Simulation summary

crystal & space group & theory & CBM effective mass [mₑ] \\
\hline
PdGeS$_{4}$ & C2/m & r²SCAN+D3(BJ) & 0.49 \\